compound  space group  theory  mean bond length at the Pd site for 4-fold coordination [Å]
F4 Na2 Pd1  P2_1/c, #14  r²SCAN  1.981
PdSe2O5  C2/c  rVV10  2.059